fluorinated monoclinic HfO2(001) surface with 7.6 bridging F atoms per nm², surface Hf atom (bonded to 4 O and 2 F, and to F of the adsorbate; 0.9 Å below the adsorbate-free surface's top heavy atom) beside intact adsorbed MoF6, adsorbate coverage of 0.95 per nm² by PBEsol ΔSCF on r2SCAN+rVV10 geometries (remark: its lab check passed, but had no case like this; one of several forms of this termination; the surface is metastable, as it has a lower form; partly dissociated, with a bond stretched by over 18%; at best metastable, as a reacted form is lower; less sure for a transition metal in a compound) -> Hf 4f7/2 binding energy shift relative to the substrate peak 0.27 eV